Computed values

SBr in Aea2, at 4 GPa; PET-OMat-S+D3(BJ) (machine-learned potential) (remark: without LO-TO splitting); maximum zone-center phonon frequency (no LO-TO splitting): 539 cm-1
HfPdGe in P-6m2; SCAN; average volume per atom: 16.5 Å³/atom
DyTi2Co2 in I4/mmm, +0.75% uniaxial strain along [100]; SevenNet-0 (machine-learned potential) (remark: doubtful: it relaxed to a cell whose proportions differ from the given one's by over 8%); average volume per atom: 16.8 Å³/atom
tetragonal Heusler FeRh2Sn; HSE06 hybrid DFT; D(E) averaged from about 0.4 eV below to about 0.4 eV above EF: 0.233 states/eV per atom; spin polarization P close to the Fermi level: -8.88 %; largest atomic spin magnetic moment: 3.620 Bohr magnetons
A15 V3Sn, -1% uniaxial strain along [110]; DFT (PBEsol) (remark: without LO-TO splitting); maximum zone-center phonon frequency (no LO-TO splitting): 268 cm-1
Rb2KTlI4 in P2/m; DFT-LDA; average volume per atom: 41.9 Å³/atom
CdHg5S2Te4 in P3m1; N12; bulk elastic modulus: 40 GPa
Zn7S6Te in Imm2; DFT (PBEsol); calculated band gap: 0.93 eV
Mg4SeTe3 in R3m; r2SCAN meta-GGA; minimum optical phonon frequency ω_min at the Γ point (imaginary modes negative): 32.69 cm-1
MgCuNiAl in F-43m; HSE06 hybrid DFT; ΔHf: -0.32 eV/atom
V2Al in I4/mmm; DFT (PBEsol); ρ(300 K): 27.8 micro-ohm cm
InAl4PAs4 in R3m, +0.75% uniaxial strain along [0001]; r2SCAN meta-GGA; minimum optical phonon frequency ω_min at the Γ point (imaginary modes negative): 43.85 cm-1; relative permittivity εr (electronic contribution, averaged over directions): 8.624; directionally averaged long-wavelength refractive index: 2.937
2H-YCuO2, -0.5% biaxial strain in the (0001) plane; r2SCAN meta-GGA; (0001) out-of-plane strain: 0.324 %
Pb5C4Ge in I-4m2, -0.5% biaxial strain in the (001) plane; DFT (PBEsol) (remark: without LO-TO splitting); maximum zone-center phonon frequency (no LO-TO splitting): 514 cm-1
Be2PbZnTe4 in P3m1, on the lattice of Be2HgZnTe4; HSE06 hybrid DFT (remark: without LO-TO splitting); maximum zone-center phonon frequency (no LO-TO splitting): 494 cm-1
Al3GaS4F4 in P3m1; HSE06+D3; highest zone-center phonon frequency of the computed cell: 835.4 cm-1; ΔE_mix vs. P3m1 GaSF and P3m1 AlSF: 0.334 meV atom⁻¹